With r2SCAN+SOC, we obtain for free holes in CuPt-ordered GaAs0.5P0.5 a 600 K Seebeck coefficient when doped to 1e+18 carriers per cubic centimeter of 544 μV/K, a 600 K Seebeck coefficient when doped to 1e+19 carriers per cubic centimeter of 352 μV/K, a 600 K Seebeck coefficient when doped to 1e+20 carriers per cubic centimeter of 187 μV/K and a 600 K Seebeck coefficient when doped to 1e+21 carriers per cubic centimeter of 76 μV/K.